First-principles data

compound & space group & system & theory & remark & result \\
\hline
NiBi3 & No. 62 & Cu at infinite dilution & r²SCAN+rVV10 & it replaces Bi; with a chemical potential of 0.0 eV for the replaced atom & ΔH_sol (elemental solute reference) 0.61 eV \\
I-Cu2WS4 & I-42m & Co on Cu's site, in the growth that favours it most & r²SCAN+rVV10 with HSE06 band edges & further charges may be stable & formation energy E_f of the defect with charge +1 for a Fermi level at the top of the valence band 0.39 eV; formation energy E_f of the defect with charge 0 for a Fermi level at the top of the valence band 0.81 eV; formation energy E_f of the defect with charge -1 for a Fermi level at the top of the valence band 2.82 eV; formation energy E_f of the defect with charge -2 for a Fermi level at the top of the valence band 5.84 eV \\